DFT results

Q: What does r²SCAN give for the (11-20) surface of SrNiCuSi (space group R3m) (4.0 Å film)?
A: The workfunction is 3.32 eV.

Q: What does GGA-PBEsol give for a CoNdSi3(100) slab (space group I4mm, No. 107) (8.1 Å thick film)?
A: The workfunction is 4.04 eV.

Q: What does HISS give for a Ni2Fe2Mn(0001) slab (space group R-3m, No. 166) (4.0 Å thick film) (remark: doubtful: the cells may be in different spin or electronic states, so their differences needn't come from the stated change)?
A: The workfunction is 3.55 eV.

Task: estimate the r2SCAN+rVV10 result for an In6Cu3Co(11-20) slab (space group P3m1, No. 156) (6.7 Å thick film).
Answer: workfunction 4.46 eV

Q: What does LDA give for the (010) surface of HfCoSi (space group Pnma) (7.6 Å film)?
A: The workfunction is 4.62 eV.

Q: What does LDA give for a 2D sheet of 1T-titanium disulfide (1-layer-thick film) (remark: doubtful)?
A: The workfunction is 5.98 eV.

Q: What does mBEEF give for a L10 NiFe(110) slab (8.7 Å thick film)?
A: The workfunction is 4.58 eV.

Q: What does r2SCAN+SOC give for a Mo3Nb2Ta(010) slab (space group Amm2, No. 38) (8.0 Å thick film)?
A: The workfunction is 3.73 eV.

Task: estimate the GGA-PBEsol result for the (010) surface of PtPdSi2 (space group Pmc21) (18.0 Å film).
Answer: workfunction 4.83 eV

Q: What does r²SCAN give for an In2ZnMg3(110) slab (space group P4/mmm, No. 123) (4.4 Å thick film)?
A: The workfunction is 3.79 eV.

Q: What does optPBE-vdW give for a slab cut parallel to the (100) plane of InZnZr2 (thickness ≈ 11 Å, indexed as {110} in the underlying tetragonal cell)?
A: The workfunction is 4.01 eV.

Task: estimate the r2SCAN+D3(BJ)-ATM result for an Y3Se2(10-11) slab (space group R-3c, No. 167) (8.5 Å thick film).
Answer: workfunction 3.04 eV